Computed values

DD-RSH-CAM gives Rh on Ge's site in cristobalite-like GeSe2 in I-42d (remark: less sure for a partly filled d or f shell) a (1+/0) defect level above the top of the valence band of 0.49 eV, a (1+/0) defect level below the bottom of the conduction band of 2.37 eV, a (0/1-) defect level above the top of the valence band of 1.10 eV, a (0/1-) defect level below the bottom of the conduction band of 1.75 eV, a (1-/3-) defect level above the top of the valence band of 2.27 eV and a (1-/3-) defect level below the bottom of the conduction band of 0.58 eV.

harmonic transition-state theory on r2SCAN+rVV10//rev-vdW-DF2 predicts that the reaction Ti(N(CH3)2)3(Cp)* → Ti(CH3NCH2)(N(CH3)2)2(Cp)* + H* on Si-terminated C54-TiSi2(111) precovered with 3.3 N(CH3)2 per nm² (1.82 nm² cell) (remark: the same calculation in rev-vdW-DF2 missed its lab check on clean surfaces' barriers; the surface itself rearranges; may be too fast, as any rise to the separated fragments isn't counted) has a log10 k_fwd (s⁻¹) at 200 °C of -3.1, a log10 k_fwd (s⁻¹) at 300 °C of -0.4, a log10 k_fwd (s⁻¹) at 400 °C of 1.5 and a log10(reaction probability per collision from the gas) at 300 °C, site blocking by the layer ignored of -12.7.

rev-vdW-DF2 gives the reaction Ta(NH)I3* → Ta(HI)NI2* on N-terminated ε-TaN(10-11) (remark: this method missed its lab check; a pose with a barely broken bond is lower; the path's real top is probably higher; only an estimate, as no saddle converged) an Ea from the adsorbed reactant of 0.71 eV.

RPBE//rev-vdW-DF2 gives an adlayer of atomic Al on Al/Cu-terminated η2-CuAl(001) (axes b < c < a) (1.23 nm² cell) (remark: not checked against measurements) an E_form per adsorbate (mean, 12.2 nm⁻², μ_Al = bulk Al) of 0.02 eV, an E_form per adsorbate (mean, 14.6 nm⁻², μ_Al = bulk Al) of 0.04 eV and an E_form per adsorbate (mean, 17.0 nm⁻², μ_Al = bulk Al) of 0.07 eV.

RPBE//r2SCAN+rVV10 gives the reaction O-H* + (O)2Si(OEt)2* → (O)3Si(OEt)* + EtOH (later ligand exchange; following O-H* + Si(OEt)4 → O-Si(OEt)3* + EtOH and then O-H* + O-Si(OEt)3* → (O)2Si(OEt)2* + EtOH; the grafted Si is bonded to two O of the surface) on α-Al2O3(0001) bearing 15.3 bridging OH per nm² (hydroxylated) (1.37 nm² cell) (remark: not checked against measurements) a reaction energy ΔE with the products at infinite separation of 0.08 eV, a ΔE_rxn,sep at the best site found of 0.05 eV, a ΔEr to the adsorbed state, before desorption of 0.21 eV and an energy cost of releasing the product molecule from the surface into the gas phase of -0.13 eV.

BEEF-vdW on rev-vdW-DF2 geometries predicts that an ordered monolayer of the alkyne C10H18 (Ge-H* + R-C≡CH → Ge-CH=CHR*, R = octyl) on Ge(111), with one H on each top Ge atom (4.81 molecules per nm², 2 per cell) (remark: not checked against measurements) has a reaction energy per molecule relative to the uncoated surface and gas-phase molecules (negative = favorable) of -2.26 eV.

RPBE//rev-vdW-DF2 predicts that (CH3)2NNH2 adsorbed on Ru(0001) precovered with 1.9 chd per nm² (1.59 nm² cell, chd: 1,3-cyclohexadiene) (remark: the same calculation in rev-vdW-DF2 missed its lab check on clean surfaces; the clean surface's cell may differ in width) has an E_ads − E_ads(clean surface), positive if weaker of 0.66 eV.

HSE06 predicts that iron at the gallium position paired with magnesium at the gallium position (Fe_Ga–Mg_Ga) in monoclinic gallium oxide (charge +1, spin 3/2, on the Ga site with 6 O at a mean 2.00 Å and the Ga site with 6 O at a mean 2.00 Å, about C1 symmetry, nucleus: Fe with 6 O at 1.75 to 1.98 Å, part of the defect and with the most spin) (remark: the ground state is unsure) has an integrated spin magnetization in the atom's Voronoi volume of 2.856 electrons, a s-projected spin magnetization within the atom's PAW sphere of 0.015 electrons, a p-projected spin magnetization within the atom's PAW sphere of 0.029 electrons and an atomic d spin population ρd (PAW sphere) of 2.790 electrons.

ωB97M-V/SMD//B3LYP-D4 predicts that the aqueous cleavage of the Si-N bond of SiF3-NHBH2 (a cluster model of SiBN) by H3PO4 (3 further explicit waters, etchant at 1 mol/L, associative path) (remark: this method missed its lab check) has a Gibbs free energy of the reactant complex relative to the separated reactants at 25 °C of 26.3 kJ/mol, a Gibbs energy of activation Δ‡G for TS1 measured from the isolated reactants (formation of the Si-O bond, 25 °C) of 30.2 kJ/mol, a free-energy difference at 25 °C (first intermediate, an adduct, minus separated reactants) of 10.1 kJ/mol, a Gibbs free energy change from the isolated reactants to the second transition state (hydrogen transfer) at 25 °C of 62.0 kJ/mol, a Gibbs energy ΔG of the 2nd intermediate (addition complex) relative to the infinitely separated reactants at 25 °C of 31.8 kJ/mol and a Gibbs free energy change from the separated reactants to the product complex at 25 °C of -20.6 kJ/mol.

HSE06 on r2SCAN geometries gives an O atom (bonded to 3 In and 1 Zn; 2.56 Å from the defect) at an O vacancy holding one H (charge -1; as H on metal; the missing O was bonded to 3 In; nearest metals In at 1.9 Å, In at 2.0 Å, In at 3.4 Å, In at 3.5 Å and Zn at 3.5 Å) in amorphous indium-zinc oxide (5:1 In:Zn) (remark: such values missed their lab check; a learned potential made the glass; it may ionize in a larger cell; metals trap two of the electrons, and in HSE06 such forms are almost never as stable as charge +1) an oxygen-17 quadrupolar coupling C_Q of -1.55 MHz.

LAK with a full core hole on r2SCAN geometries gives an O atom (neighbours Ga at 1.90 Å (which has 5 O), Zn at 1.92 Å (4 O), In at 2.12 Å (5 O)) in underdense amorphous InGaZnO4 of density 4.75 g/cm³ (defect-free, quenched sample 5, 1 eV broadening, energy scale calibrated to ZnO's measured peak) (remark: not checked against measurements; a learned potential made the glass) a cross section at the 1st of 3 maxima in the O K-edge NEXAFS spectrum of 1.10 Mb, a X-ray absorption cross-section σ at the 2nd of 3 O K-edge peaks of 0.76 Mb and an O K-edge NEXAFS cross section at the 3rd of 3 maxima of 0.44 Mb.

r2SCAN gives carbon at the oxygen position paired with scandium at the hafnium position (C_O–Sc_Hf) in monoclinic hafnium oxide (charge +1, at a 3-fold site of O, C1 symmetry, local vibrational mode: the only one, mainly a stretch of O-C) (remark: its lab check passed, but had no case like this; the ground state's spin is unsure) a harmonic wavenumber ν̃ of 1244 cm^-1, an ω_harm (¹²C → ¹³C at the defect's C) of 1214 cm^-1 and a harmonic frequency ω with an O atom 1.32 Å away from the defect's C labeled as ¹⁸O instead of ¹⁶O of 1217 cm^-1.